DFT results

* w-BN (P6₃mc, No. 186), C-for-N substitution, (0001)-oriented, in-plane biaxial strain of -0.75%, 1 of 18 sites doped: HSE03 computed widest gap in the density of states around E_F 5.290 eV, computed electronic gap between occupied and empty levels 0.000 eV [experiment: undoped BN (hexagonal, P63/mmc): band gap 6.4 eV (approximate)]
* Pt₄Se₃S₅, two-dimensional (2D) nanosheet: DFT (PBE) formation enthalpy -0.40 eV atom⁻¹
* W3Te2Se4, sheet: PET-OMAD-S+D3(BJ) (machine-learned potential) (remark: doubtful: the cell and its end members may not have kept one structure) E_mix (reference: WTe₂ and WSe₂ sheets of the same type) 1.350 meV atom⁻¹
* MoSeS (P-3m1, No. 164), two-dimensional (2D) nanosheet, 4-layer slab: PBE+D3(BJ) mean nearest-neighbor separation 2.446 Å, vertical distance between the top and bottom atoms 22.02 Å, mean interlayer d-spacing 6.277 Å
* GeO₂, (0001) surface slab, with a thickness of about 10 Å: DFT-LDA IP 8.46 eV
* CSi₃ (Pm, No. 6), Al-for-Si substitution (site 9 of 9), 1 out of 18: MACE-MPA-0 (machine-learned potential) substitution energy E_sub -0.32 eV
* Li₂AuNiO₄(100) (I-4m2, No. 119), slab thickness = 4.3 Å: DFT (PBE) work function φ 5.34 eV
* MgO (Fm-3m), P substituting for O, 1 in 16: r2SCAN+D4 M_tot per cell 1 μ_B, maximum spin magnetic moment on a single atom 0.330 μ_B
* SiGe(0001) (R-3m, No. 166), H-capped slab of thickness 6.5 Å: DFT-LDA surface formation energy with respect to the bulk and H₂ molecules 0.150 J/m²
* Ga₂AlP₃ (Cm, No. 8), Se-for-P substitution (next to 1 Al and 3 Ga), 1 out of 15: r2SCAN meta-GGA substitution energy E_sub 0.89 eV
* Heusler LuCu2In (Fm-3m), (110) surface, 4.6 Å film: DFT (PBE) density of states within about 0.2 eV of the Fermi energy 0.582 states/eV per atom
* FeB-type TiSi(010), slab thickness = 9.1 Å: DFT (PBEsol) (remark: doubtful: it includes the strain energy of another functional's geometry) specific surface energy 2.16 J/m²
* InGaAs₂(11-20) (P3m1, No. 156), slab thickness = 8.3 Å: HSE06 hybrid DFT IP 5.49 eV
* ZrTiN₂(110) (P4/mmm, No. 123), slab thickness = 4.4 Å: DFT-LDA work function φ 2.91 eV
* AuBeSb (Cmc2₁, No. 36), Mg-for-Au substitution, 1 out of 8: DFT (PBEsol) a 4.337 Å, b 7.495 Å, cell length c 7.175 Å, average distance from the dopant site to its 6 nearest neighbors 2.803 Å, volume change per atom -0.852 %
* Ta₂NbN₃ (P-62c, No. 190): r2SCAN meta-GGA density of states within about 0.4 eV of the Fermi energy 0.100 states/eV per atom